First-principles data

A neutral Ta vacancy (next to 1 Nb and 7 W) in Ta<sub>3</sub>NbW<sub>8</sub> (space group No. 156) (pure-element reservoirs, 36-atom supercell) was studied in SCAN (remark: doubtful: it includes the strain energy of another functional's geometry), where its defect formation energy equals 4.2 eV.
ScVO<sub>3</sub> (space group No. 62) was studied in PBEsol+DMFT, where its largest paramagnetic-state d-shell local moment at long times equals 1.907 μ_B and its largest instantaneous d-shell magnetic moment equals 2.135 μ_B.
TaWSSe<sub>3</sub> (space group No. 164) was studied in rVV10, where its average DOS within approximately ±0.4 eV of the Fermi level equals 0.353 states/eV per atom.
Within DFT (r2SCAN), a (11-20)-oriented slab of Ba<sub>2</sub>AgSi (roughly 9 angstroms thick, using the ordered phase's crystallographic axes, outermost silver atoms replaced by copper) (remark: doubtful: the cells may be in different spin or electronic states, so their differences needn't come from the stated change) is found to have a CBM depth below vacuum of 2.2 eV.
Neutral Zn on the Cr site in BaZnCr<sub>2</sub>O<sub>8</sub> (space group No. 148) (36-atom host supercell) was studied in r²SCAN+rVV10, where its total magnetization of the cell equals 2 μ_B and its largest single-site spin moment (m<sub>max</sub>) equals 0.865 μ_B.
Sc<sub>5</sub>Pt<sub>4</sub>Zn (space group No. 123) was studied in DFT (r2SCAN), where its formation energy from the elements equals -1.2 eV per atom.
Within hybrid DFT (HSE06), the CdZn<sub>3</sub>Se<sub>2</sub>Te<sub>2</sub>(11-20) surface (space group No. 160) (film thickness 8.4 Å) is found to have a surface energy γ of 0.3 J/m^2.
Substitutional Br on the Ga site (3-fold site) in iron trigallide (space group No. 136) (1-in-24 replacement) was studied in DFT (r2SCAN) (remark: doubtful), where its total magnetization of the cell equals 2 μ_B and its largest single-site spin moment (m<sub>max</sub>) equals 1.351 μ_B.
MgYPt<sub>4</sub>Al<sub>2</sub> (space group No. 166) was studied in DFT-PBEsol, where its B<sub>0</sub> equals 139 GPa.
PbCdSe<sub>2</sub> (space group No. 186) was studied in PET-OMat-S (machine-learned potential), where its formation energy from the elements equals -0.5 eV per atom.
Within r²SCAN-L, substitutional Zr on the Ti site in TiNbCo<sub>6</sub> (space group No. 225) (1-in-4 replacement) (remark: doubtful: it includes the strain energy of another functional's geometry) is found to have a ΔE<sub>sub</sub> of 0.4 eV.
the CsAuS(1 0 0) surface (space group No. 63) (film thickness 10.4 Å) was studied in hybrid DFT (HSE06), where its CBM depth below vacuum equals 1.8 eV.